First-principles data

We ran r2SCAN on HoBi2O4Br in P4/mmm and found that its highest lattice vibrational frequency is 587 1/cm, its phonon band centre is 253 1/cm, its Debye temperature from the mean phonon frequency is 485 K, its largest phonon band gap is 0 1/cm, its ZPVE is 47.0 meV atom⁻¹ and its mass-specific isochoric heat capacity at 298 K is 0.235 J g⁻¹ K⁻¹. When Y2Si2O7 in Pnma is calculated with r2SCAN, the highest lattice vibrational frequency is 1075 1/cm, the highest longitudinal-optic mode frequency at the Brillouin zone centre is 1075 1/cm, the phonon band centre is 452 1/cm, the Debye temperature from the mean phonon frequency is 867 K, the largest phonon band gap is 182 1/cm and the ZPVE is 84.0 meV atom⁻¹. When Tm6UO12 in R-3 is calculated with r2SCAN, the highest lattice vibrational frequency is 742 1/cm, the phonon band centre is 319 1/cm, the Debye temperature from the mean phonon frequency is 611 K, the largest phonon band gap is 58 1/cm, the ZPVE is 59.3 meV atom⁻¹ and the mass-specific isochoric heat capacity at 298 K is 0.263 J g⁻¹ K⁻¹. When ZnMnTe2 in P-4m2 is calculated with r²SCAN+rVV10, the highest lattice vibrational frequency is 221 1/cm, the highest longitudinal-optic mode frequency at the Brillouin zone centre is 221 1/cm, the phonon band centre is 128 1/cm, the Debye temperature from the mean phonon frequency is 245 K, the largest phonon band gap is 26 1/cm and the ZPVE is 23.8 meV atom⁻¹.